Y₂InGe₂ (#127), (2 0 1) face / r²SCAN / E_surf 0.91 J/m²
YNiAl (#189), (213̄0) face, spin polarization neglected / r²SCAN / E_surf 1.53 J/m²
TiRhAs (Pnma), (013) surface / r²SCAN / E_surf 1.72 J/m²
PbZn8Sn3O16 (P2), (001) surface / r²SCAN / E_surf 1.12 J/m²
ZrTe (#109), (1 0 7) face / r²SCAN / E_surf 1.17 J/m²
Na3CuTa4O12 (P42/nmc), (001) surface / r²SCAN / E_surf 1.85 J/m²
PbHg4Zn4Sn3O16 (P2), (100) surface / r²SCAN / E_surf 1.05 J/m²
BeZnGa₄SnGeP₈ (#111), (1 1 0) face / r²SCAN / E_surf 0.94 J/m²
ZnCr3O4 (Cm), (001) surface / r²SCAN (remark: perhaps lowered by a distortion) / E_surf 0.69 J/m²
ZnGa₂GeP₄ (#82), (1 0 0) face / r²SCAN / E_surf 1.04 J/m²
NiTi₂Te₆ (#164), (0001) face, spin polarization neglected / r²SCAN / E_surf 0.07 J/m²
Ti₃P (#62), (0 2 1) face / GGA-PBEsol / E_surf 2.39 J/m²